Computed values

According to DFT-r2SCAN, Pt5Zn4Al (P4/mmm) has an average volume per atom of 14.2 A^3/atom.

According to DFT-r2SCAN, NiCo2PdTe6 (#146) has a site-resolved magnetic moment (Ni) of 0.19 μB.